r2SCAN+rVV10 gives RbVS2 [C2/c] a volume of 27 Å³ per atom.
r²SCAN predicts that MgZnTiO4 [Imma] has a volume of 11 Å³ per atom.